Simulation summary

## Ga6As4BiSb (space group Pmn21), 2 + 2 superlattice
PBEsol results
volume: 25.5 Å³/atom

## Pd2NiPtGe4 (space group Pm), 1 + 1 superlattice
PBEsol results
volume: 15.3 Å³/atom

## Sc2TaNbO8 (space group P2), 1 + 1 superlattice
MACE-MPA-0 (machine-learned potential) results
volume: 12.0 Å³/atom

## Mg3O2Se (space group P-3m1)
SevenNet-l3i5 (machine-learned potential) results
volume: 13.4 Å³/atom

## Co2PdPtNi2 (space group P3m1), 1 + 1 superlattice
PET-OMat-S (machine-learned potential) results
volume: 12.7 Å³/atom

## NiRuSi4 (space group P4/mmm), 1 + 1 superlattice
PET-OMat-S (machine-learned potential) results
volume: 14.3 Å³/atom

## MnCo3 (space group Pmm2)
PET-OMat-S (machine-learned potential) results
volume: 10.8 Å³/atom

## AlGaP2 (space group P-4m2), 1 + 1 superlattice
WC results
volume: 20.6 Å³/atom

## Li2TaNbO6 (space group R3), 1 + 1 superlattice
vdW-DF-C09 results
volume: 10.6 Å³/atom

## In4Ga2Sb3As3 (space group P-4m2), 1 + 1 superlattice
PET-OMat-S (machine-learned potential) results
volume: 30.9 Å³/atom

## Li3PS4 (space group I-42m)
PET-OMAD-S (machine-learned potential) results
volume: 19.1 Å³/atom

## AuNiPdSn (space group P3m1)
PET-OMat-S (machine-learned potential) results
volume: 18.6 Å³/atom